1. orthorhombic MnBiS2Cl (Pnma, #62), (010) surface plane, 5.7 Å thick film: DFT (PBEsol) (remark: not the ground state) magnetization M 0.97 μB per atom
2. hexagonal FrYO2 (P63/mmc, #194), (11-20) surface plane, 5.3 Å thick film: PET-MAD-S 1.6 (machine-learned potential) surface energy σ 0.72 J m⁻²
3. triclinic RbP2H3O6 (P-1, #2), substitutional selenium impurity at the phosphorus site (site 2 of 2), 1 out of 4: DD-RSH-CAM calculated largest spacing between adjacent energy levels near the Fermi level 5.635 eV, calculated gap between the highest occupied and lowest unoccupied levels 5.635 eV, net spin magnetic moment per cell 1 μB, largest local spin magnetic moment μ_spin 0.244 μB
4. rhombohedral Ti2Au2C (R-3m, #166), (11-20) surface plane, 10.6 Å thick film: HSE06 hybrid DFT work function φ 3.81 eV
5. trigonal Mg6Pt2Ag (P-3m1, #164): DFT (PBEsol) lowest ω_opt(Γ) (< 0 if imaginary) 40.01 cm^-1
6. hexagonal Ru2CoCu (P-6m2, #187), (11-20) surface plane, 5.2 Å thick film: PET-OMat-S (machine-learned potential) surface energy σ 2.43 J m⁻²
7. monoclinic Cs2Rb2TeSSe4 (Cm, #8): r2SCAN meta-GGA effective mass of electrons 0.52 m0
8. tetragonal MgAgCu2 (I-4m2, #119), (100) surface plane, 5.8 Å thick film: r2SCAN+D4 surface energy σ 1.41 J m⁻²
9. rhombohedral Sr2Pt6BP (R-3m, #166), neutral phosphorus self-interstitial, relative to the pure elements, supercell of 30 atoms: OFR2 (remark: doubtful: it includes the strain energy of another functional's geometry) formation energy E_f 0.46 eV
10. rhombohedral H3OBr (R3m, #160), substitutional nitrogen impurity at the oxygen site, 1 out of 9: r2SCAN+D3(BJ)-ATM net spin magnetic moment per cell 1 μB
11. rhombohedral Cs4HgP2 (R-3m, #166), (11-20) surface plane, 6.1 Å thick film: DFT (PBEsol) surface energy σ 0.17 J m⁻²
12. orthorhombic InGa6P2As5 (Imm2, #44), neutral gallium vacancy (site 5 of 6), relative to the pure elements, supercell of 28 atoms: r2SCAN+D3(BJ)-ATM formation energy E_f 4.24 eV
13. tetragonal Y2Rh2Au (P4/mbm, #127): TM (remark: doubtful: it includes the strain energy of another functional's geometry) heat of formation -0.68 eV per atom
14. orthorhombic RbMg3CdP3 (Pmm2, #25): DFT (PBEsol) calculated bandgap energy 1.13 eV
15. trigonal Al4N3P (P3m1, #156), substitutional selenium impurity at the phosphorus site, 1 out of 4: r2SCAN meta-GGA density of electronic states g(E) within roughly 0.4 eV on either side of the Fermi level 0.090 states/eV per atom
16. LaTl2BiSe4 (P2/m): r2SCAN meta-GGA effective mass of electrons 0.21 m0
17. HfZrGa2 (I-4m2), (001) surface, 10.1 Å film: MACE-MPA-0 (machine-learned potential) surface energy σ 1.63 J m⁻²
18. hexagonal Hf3C2Sb (P63/mmc, #194): r2SCAN meta-GGA density of electronic states g(E) within roughly 0.4 eV on either side of the Fermi level 0.327 states/eV per atom
19. monoclinic Mg5Zn3O8 (Pm, #6), neutral oxygen vacancy (site 4 of 8), 32 atoms/cell: HSE06 hybrid DFT calculated largest spacing between adjacent energy levels near the Fermi level 2.653 eV, calculated gap between the highest occupied and lowest unoccupied levels 2.653 eV
20. tetragonal V2CoPd (P4/mmm, #123), substitutional cadmium impurity at the palladium site, 1 out of 8: r2SCAN meta-GGA a 2.609 Å, c lattice constant 7.511 Å, doped-site bond distance d_avg, averaged over the 12 nearest neighbours 2.758 Å, change in average atomic volume 1.147 %
21. triclinic MgGaAlSe2Te2 (P1, #1), substitutional sulfur impurity at the selenium site (site 2 of 2), 10% S doping: DFT-LDA calculated largest spacing between adjacent energy levels near the Fermi level 1.554 eV, calculated gap between the highest occupied and lowest unoccupied levels 1.554 eV
22. monoclinic GaAlTe3 (Cc, #9): PET-OMat-S (machine-learned potential) cell volume per atom 33.1 Å³/atom
23. orthorhombic YTa2N4 (Cmcm, #63): HSE06 hybrid DFT density of electronic states g(E) within roughly 0.4 eV on either side of the Fermi level 0.105 states/eV per atom
24. orthorhombic MnRhP (Pnma, #62), (001) surface plane, 3.5 Å thick film: DFT (PBEsol) work function φ 4.24 eV
25. Cd2Hg2Zn3Te7 (Cm), neutral Cd-on-Hg antisite (site 2 of 2), 42-atom cell: HSE06 hybrid DFT calculated largest spacing between adjacent energy levels near the Fermi level 1.068 eV, calculated gap between the highest occupied and lowest unoccupied levels 1.068 eV
26. monoclinic MgCd2ZnO4 (Cm, #8), substitutional nitrogen impurity at the oxygen site (site 6 of 8), 12.5% N doping: r2SCAN meta-GGA net spin magnetic moment per cell 1 μB, largest local spin magnetic moment μ_spin 0.648 μB
27. trigonal Li3YAs2 (P-3m1, #164), (11-20) surface plane, 12.6 Å thick film: PET-MAD-S 1.6 (machine-learned potential) surface energy σ 0.94 J m⁻²
28. monoclinic LiH3SO (C2/m, #12): SG4 (remark: doubtful: it includes the strain energy of another functional's geometry) mixing enthalpy with respect to C2/m LiH3O2 and C2/m LiH3S2 74.50 meV atom⁻¹
29. Ru4Ir5Co3 (P3m1), Cu substituting for Ru (site 1 of 4), 25% Cu: optB88-vdW density of electronic states g(E) within roughly 0.4 eV on either side of the Fermi level 1.098 states/eV per atom, spin polarization near the Fermi level -4.54 %, net spin magnetic moment per cell 4.248 μB, largest local spin magnetic moment μ_spin 1.286 μB
30. rhombohedral KIrF6 (R-3m, #166): SevenNet-0 (machine-learned potential) (remark: without LO-TO splitting) highest optical phonon frequency at Γ 608 cm^-1
31. tetragonal MgAgBi (P4/nmm, #129): OFR2 density of electronic states g(E) within roughly 0.4 eV on either side of the Fermi level 0.227 states/eV per atom
32. CV2 (Pbcn), (110) surface, 7.1 Å film: PET-OMAD-S (machine-learned potential) surface energy σ 2.98 J m⁻²